Task: estimate the rev-vdW-DF2 result for Al(Me-amd)(CH3) adsorbed on Al/Ru-terminated RuAl(110) (Me-amd: N,N'-dimethylacetamidinate).
Answer: C-C bond length within the adsorbate 1.49 Å